First-principles data

At the rev-vdW-DF2 level, SiH3 adsorbed on Ir(111) precovered with 7.8 Cl per nm² (1.03 nm² cell) (remark: a bond is so stretched that an adsorbate may be little more than its pieces; the layer rearranges into a higher form than its reference, and a lower one may exist; an adsorbed state may be short-lived; the search may have missed a lower arrangement of the layer) shows a net Bader charge on the adsorbate of 1.20 e, a work function change on adsorption of -0.18 eV and a highest harmonic wavenumber of the adsorbate of 2179 cm-1.